DFT results

According to r²SCAN+rVV10+SOC, K2PdPt2Te4 (Fmmm) has a hole mass (harmonic mean over directions) of 0.265 m_e.

At the PBEsol level, BeCd2O3 (Imm2) (remark: doubtful) shows a hole mass (harmonic mean over directions) of 0.317 m_e.

According to SG4, AgAlSiS4 (I-4) has a hole mass (harmonic mean over directions) of 0.991 m_e.

At the PBEsol level, ordered Na0.5Li1.5BeTe0.5S1.5 (Cm) shows a hole mass (harmonic mean over directions) of 0.742 m_e and a highest zone-centre vibration of the computed cell of 595.5 cm⁻¹.

At the SG4 level, Li2ZrCl6 (R-3) shows a hole mass (harmonic mean over directions) of 1.827 m_e.

At the HISS level, PbCd3Se2Te2 (Cm) shows a hole mass (harmonic mean over directions) of 0.579 m_e.

According to optB88-vdW, ordered In0.5Ga0.5S0.75Se0.25 (Cm) has a hole mass (harmonic mean over directions) of 0.304 m_e.

According to HSE06, ScInAlN3 (P3m1) (remark: doubtful) has a hole mass (harmonic mean over directions) of 0.664 m_e.

At the r²SCAN+rVV10 level, Ag2HfBr6 (P-31m) (remark: doubtful) shows a hole mass (harmonic mean over directions) of 1.327 m_e.

According to PBEsol, Zn3Cd3SeTe5 (P3m1) (remark: doubtful: the gap is so narrow that the bands may be inverted) has a hole mass (harmonic mean over directions) of 0.170 m_e.

At the r²SCAN level, Mg2HgZn3Se6 (P3m1) shows a hole mass (harmonic mean over directions) of 0.375 m_e.

According to HISS, La2Al2SeS3 (Pm) has a hole mass (harmonic mean over directions) of 0.899 m_e, a shear modulus (Hill average) of 44.29 GPa, a Young's modulus (Hill average) of 103.3 GPa, a highest zone-centre vibration of the computed cell of 418.7 cm⁻¹, a Poisson's ratio (Hill average) of 0.167 and a longitudinal speed of sound in a polycrystal of 4.835 km/s.

At the PBEsol level, Rb2Li2ThO4 (C2/m) (remark: doubtful) shows a hole mass (harmonic mean over directions) of 3.022 m_e.

At the mTASK level, Na2AcLuSe4 (P2/m) shows a hole mass (harmonic mean over directions) of 0.698 m_e.

At the AM05 level, LaAuOS (Cmme) shows a hole mass (harmonic mean over directions) of 0.296 m_e.

At the GLLB-SC level, Ti2Ge3C5 (P3m1) shows a hole mass (harmonic mean over directions) of 0.498 m_e.

According to r²SCAN, Be2TeO (Cm) has a hole mass (harmonic mean over directions) of 0.615 m_e, a shear modulus (Hill average) of 29.82 GPa, a Young's modulus (Hill average) of 75.63 GPa, a highest zone-centre vibration of the computed cell of 1021 cm⁻¹, a Poisson's ratio (Hill average) of 0.268 and a longitudinal speed of sound in a polycrystal of 4.839 km/s.

According to r²SCAN, SrAs2Sc2O7 (R32) has a hole mass (harmonic mean over directions) of 2.041 m_e.

According to r²SCAN, In5GaP5As (P3m1) has a hole mass (harmonic mean over directions) of 0.179 m_e.

According to r²SCAN, RbMgInBr6 (P312) (remark: doubtful) has a hole mass (harmonic mean over directions) of 1.688 m_e.

At the r²SCAN+rVV10 level, SnZn4Se5 (I-4m2) shows a hole mass (harmonic mean over directions) of 0.798 m_e.

At the PBEsol level, Mg2NiO3 (Immm) (remark: doubtful) shows a hole mass (harmonic mean over directions) of 1.550 m_e.

According to rMS-RPBEl, BaZnS2 (R-3m) has a hole mass (harmonic mean over directions) of 1.043 m_e.

According to PBEsol, Li2Pb2Se3 (C2/m) has a hole mass (harmonic mean over directions) of 0.534 m_e, a shear modulus (Hill average) of 15.33 GPa, a Young's modulus (Hill average) of 37.73 GPa, a highest zone-centre vibration of the computed cell of 368.9 cm⁻¹, a Poisson's ratio (Hill average) of 0.231 and a longitudinal speed of sound in a polycrystal of 2.613 km/s.